First-principles data

Crystal  Case  Method  Remark  Shortest bond from adsorbate Si to surface Ru [Å]  Shortest bond from adsorbate H to surface Ru [Å]  Longest Si-H bond length within the adsorbate [Å]  Si-Si bond length within the adsorbate [Å]
Si2H6 adsorbed on Ru(10-15) precovered with 2.4 Me-amd per nm²  1.69 nm² cell, Me-amd: N,N'-dimethylacetamidinate  rev-vdW-DF2  an adsorbate has partly split; an adsorbed state may be short-lived; it may split as it lands  2.32  1.69  1.87  2.87